CoNi5 (P2/m), +1.5% biaxial strain in the (100) plane, other dimensions held
functional: DFT-PBEsol
mean nearest-neighbor separation: 2.454 Å
shortest bond length from Co to its first coordination sphere: 2.457 Å
longest Co–X distance (X = first-shell neighbor): 2.479 Å

Al₂Cu₃Mn (P4/mmm, tetragonal), with the lattice vectors of MnRu₃Al₂
functional: DFT-PBEsol
mean nearest-neighbor separation: 2.548 Å
mean radius of the first coordination shell around the copper site: 2.698 Å

Hg₆S₅Se (P31m, trigonal), with the lattice vectors of Cd₆S₅Se
functional: DFT-r2SCAN
mean nearest-neighbor separation: 2.555 Å
avg. NN distance at the Hg site (4 neighbors): 2.567 Å

As₂Te (P-3m1, trigonal), uniaxial strain ∥ [1-100]: +1.5%, transverse dimensions constant
functional: r2SCAN+D3(BJ)
mean nearest-neighbor separation: 2.718 Å
shortest bond length from As to its first coordination sphere: 2.581 Å
longest As–X distance (X = first-shell neighbor): 2.970 Å

CGeSi₅Sn (P222, orthorhombic), uniaxial strain ∥ [001]: +3%, transverse dimensions constant
functional: DFT-r2SCAN
mean nearest-neighbor separation: 2.198 Å
shortest bond length from Si to its first coordination sphere: 2.049 Å
longest Si–X distance (X = first-shell neighbor): 2.382 Å

Pd2Cu13 (P-1), +3% biaxial strain in the (001) plane, other dimensions held
functional: DFT-r2SCAN
mean nearest-neighbor separation: 2.553 Å
shortest bond length from Cu to its first coordination sphere: 2.542 Å
longest Cu–X distance (X = first-shell neighbor): 2.768 Å

Ag₂Ga₂SSe₃ (Fmm2, orthorhombic), with the lattice vectors of In₂Ga₂Se₃S
functional: DFT-r2SCAN
mean nearest-neighbor separation: 2.462 Å
avg. NN distance at the Ag site (10 neighbors): 3.290 Å

As₂CV₂ (R-3m, rhombohedral), +1.5% biaxial strain parallel to (0001), zero out-of-plane strain
functional: r2SCAN+D3(BJ)
mean nearest-neighbor separation: 2.264 Å
shortest bond length from As to its first coordination sphere: 2.582 Å
longest As–X distance (X = first-shell neighbor): 2.582 Å

Ag₄MgTi (Cmmm, orthorhombic), uniaxial strain ∥ [100]: +1.5%, transverse dimensions constant
functional: DFT-r2SCAN
mean nearest-neighbor separation: 2.818 Å
shortest bond length from Ag to its first coordination sphere: 2.812 Å
longest Ag–X distance (X = first-shell neighbor): 2.982 Å

tetragonal yttrium oxide fluoride, with the lattice vectors of PuOF
functional: DFT-PBEsol
mean nearest-neighbor separation: 2.371 Å
avg. NN distance at the Y site (8 neighbors): 2.419 Å

Mn4PAs3 (Pm), +3.6% uniaxial strain along [001], other dimensions held
functional: DFT-PBEsol
mean nearest-neighbor separation: 2.329 Å
shortest bond length from P to its first coordination sphere: 2.252 Å
longest P–X distance (X = first-shell neighbor): 2.538 Å

Cu₄Ge₂HgS₂Se₆Zn (Cm, monoclinic), +3% biaxial strain parallel to (001), zero out-of-plane strain
functional: DFT-r2SCAN
mean nearest-neighbor separation: 2.388 Å
shortest bond length from Zn to its first coordination sphere: 2.432 Å
longest Zn–X distance (X = first-shell neighbor): 2.562 Å

Co₃O₃S₂Sr₂ (Pbam, orthorhombic), with the lattice vectors of Sr₂Fe₃O₃S₂
functional: DFT-PBEsol
mean nearest-neighbor separation: 2.184 Å
mean radius of the first coordination shell around the cobalt site: 1.992 Å

RbKSc2P2O (I4mm), on the lattice of RbKSc2As2O
functional: DFT-r2SCAN
mean nearest-neighbor separation: 2.610 Å
avg. NN distance at the P site (4 neighbors): 2.781 Å

Cr₃Fe₂O₁₂ (P2₁/c, monoclinic), with the lattice vectors of Fe₂Se₃O₁₂
functional: DFT-r2SCAN
mean nearest-neighbor separation: 1.673 Å
avg. NN distance at the Cr site (4 neighbors): 1.638 Å

AuFe₂Y₃ (P4/mmm, tetragonal), with the lattice vectors of Y₃Ru₂Au
functional: DFT-PBEsol
mean nearest-neighbor separation: 2.936 Å
avg. NN distance at the Fe site (8 neighbors): 2.914 Å

PdZr (P4/nmm, tetragonal), with the lattice vectors of NbPd
functional: DFT-r2SCAN
mean nearest-neighbor separation: 2.689 Å
avg. NN distance at the Zr site (14 neighbors): 3.002 Å

Ca2W2N5 (C2/m), +4.5% shear strain between [010] and [001]
functional: DFT-r2SCAN
mean nearest-neighbor separation: 1.971 Å
shortest bond length from W to its first coordination sphere: 1.778 Å
longest W–X distance (X = first-shell neighbor): 2.133 Å

Ag₄Ba₂PSn₃ (P-4m2, tetragonal), [110]–[001] shear strain: +3%
functional: DFT-r2SCAN
mean nearest-neighbor separation: 2.921 Å
shortest bond length from Ag to its first coordination sphere: 2.731 Å
longest Ag–X distance (X = first-shell neighbor): 2.805 Å

C₄F₆ (R-3m, rhombohedral), +3% biaxial strain parallel to (0001), zero out-of-plane strain
functional: HSE06+D3
mean nearest-neighbor separation: 1.312 Å
shortest bond length from F to its first coordination sphere: 1.342 Å
longest F–X distance (X = first-shell neighbor): 1.342 Å

cubic boron nitride, +2% biaxial strain parallel to (111), zero out-of-plane strain
functional: DFT-PBEsol
mean nearest-neighbor separation: 1.564 Å
shortest bond length from N to its first coordination sphere: 1.564 Å
longest N–X distance (X = first-shell neighbor): 1.590 Å

Si₃Sn₅ (P-4m2, tetragonal), [110]–[001] shear strain: +3.38%
functional: DFT-r2SCAN
mean nearest-neighbor separation: 2.613 Å
shortest bond length from Sn to its first coordination sphere: 2.609 Å
longest Sn–X distance (X = first-shell neighbor): 2.795 Å

AsGa₄N₂P (Cm, monoclinic), [010]–[100] shear strain: +3.38%
functional: DFT-r2SCAN
mean nearest-neighbor separation: 2.075 Å
shortest bond length from Ga to its first coordination sphere: 1.955 Å
longest Ga–X distance (X = first-shell neighbor): 2.388 Å

Mo₂STe₃ (P3m1, trigonal), +3% biaxial strain parallel to (0001), zero out-of-plane strain
functional: rev-vdW-DF2
mean nearest-neighbor separation: 2.660 Å
shortest bond length from S to its first coordination sphere: 2.489 Å
longest S–X distance (X = first-shell neighbor): 2.489 Å